Calculated properties

HSE06-D3(BJ)//r2SCAN+rVV10 predicts that the reaction H2O(g) → OH* + H* (dissociative adsorption; OH goes to the Ga atom and H to the N atom) at two top atoms that face each other across a trough (bare Ga and bare N) on clean GaN(10-10) (1.32 nm² cell) (remark: not checked against measurements) has a reaction energy relative to the separated reactants of -2.09 eV.

r2SCAN+rVV10//rev-vdW-DF2 gives the reaction CH3C(CH2)CH3* → CH3C(CH2)CH2* + H* on Al-terminated Ni2Al3(10-11) (remark: not checked against measurements) a reaction energy at infinite separation of the adsorbed species of -0.09 eV.

r2SCAN+rVV10 predicts that the reaction As (adatom) + P (top layer) → As (top layer) + P (adatom) (an adatom's exchange into the top layer) on GaP(110) surface without adsorbates (1.25 nm² surface cell) (remark: not checked against measurements) has a ΔE_rxn of 0.32 eV.

rev-vdW-DF2 on r2SCAN+rVV10 geometries predicts that the reaction Si-H + CH3OH → Si-OCH3 + H2 of one molecule with one Si-H bond in amorphous Si:H at 10 at.% H concentration (cell composition H12Si108) (attack on Si at one representative 1.5 Å bond, its nearest-neighbour distances being 1.50 Å to H and 2.33, 2.35 and 2.48 Å to Si, with the outgoing H attached to 1 Si) (remark: the same calculation in r2SCAN+rVV10 missed its lab check on reaction energies; a learned potential made the glass; some cells of the glass have a lower form) has an E_products − E_reactants (free molecule and empty glass as reactants, byproduct removed to the gas phase) of -0.02 eV.

RPBE//rev-vdW-DF2 predicts that the CH3CH2OH* → CH3CHOH* + H* step on ruthenium(0001) carrying 1.9 preadsorbed 1,3-cyclohexadiene (chd) molecules per nm² (1.59 nm² cell, chd: 1,3-cyclohexadiene) (remark: not checked against measurements) has a reaction energy at infinite separation of the adsorbed species of 0.13 eV.

RPBE//rev-vdW-DF2 predicts that scission of surface-bound W(CH3)2(CH) into surface-bound W(CH3)(CH) and CH3 on W(110) (remark: this method puts whole depositions too far uphill) has a reaction energy at infinite separation of the adsorbed species of -0.08 eV.

r2SCAN+rVV10 gives the reaction AlMe2* → AlMe* + Me* (further dissociation; following AlMe3 → AlMe2* + Me*; the grafted Al is bonded to two O and one Zn of the surface) on clean (10-10) facet of wurtzite-phase ZnO (1.34 nm² surface cell) (remark: not checked against measurements) a ΔE_rxn of -0.08 eV.

rev-vdW-DF2 gives the reaction Al(CH3CH(CH2)CH3)Cl2* → Al(CH3CH(CH2)CH3)Cl* + Cl* on Al-terminated D023-ZrAl3(110) (remark: this method puts whole depositions too far uphill) a reaction energy at infinite separation of the adsorbed species of -0.01 eV.

optB88-vdW//rev-vdW-DF2 gives the elementary step CH2CN* → CHCN* + H* at the Al/Ru-terminated (110) surface of RuAl (remark: not checked against measurements) a reaction energy at infinite separation of the adsorbed species of 0.31 eV.

r2SCAN+rVV10 gives the ligand transfer F* + SiH4 → H* + SiH3F, which hands H to a top Hf atom (originally bonded to 5 F and 3 O) on fluorine-terminated m-HfO2(-111) with a F surface density of 18.3 nm⁻² (1.31 nm² surface cell) (remark: not checked against measurements; the product has a lower form; the starting site has a lower form; the surface is metastable, as it has a lower form) an E_rxn, isolated reactants to isolated products of 1.10 eV and an energy of the desorbed gaseous product relative to its adsorbed state of 0.37 eV.

RPBE//rev-vdW-DF2 gives cyclo[CH(SiI2)CHCHCHCH]* ⟶ (Cp)* + SiI2* on Mo5Si3(110) with Si termination (remark: not checked against measurements) a reaction energy at infinite separation of the adsorbed species of 0.16 eV.

r2SCAN+rVV10//rev-vdW-DF2 gives the elementary step CH3Cl* + * → CH3* + Cl* on NiAl(100) with Al termination (remark: not checked against measurements) a reaction energy at infinite separation of the adsorbed species of -2.84 eV.